First-principles data

Crystal & System & Method & Remark & ⁷⁵As hyperfine principal component A$_{1}$ (ordered by increasing magnitude) [MHz] & Intermediate-magnitude principal value of the ⁷⁵As hyperfine tensor [MHz] & ⁷⁵As A-tensor principal value A$_{3}$ (ordered by increasing magnitude) [MHz] \\
\hline
ZB gallium(III) arsenide & As self-interstitial (As$_{i}$), charge 0, spin 1/2, about Cs symmetry, nucleus: As with 3 Ga at 2.35 to 2.73 Å and 1 As at 2.38 Å, part of the defect and with the most spin & HSE06 & the isotropic part lacks core polarization; in a test radical the isotropic part was over 25% off the all-electron value & -180 & -183 & 247 \\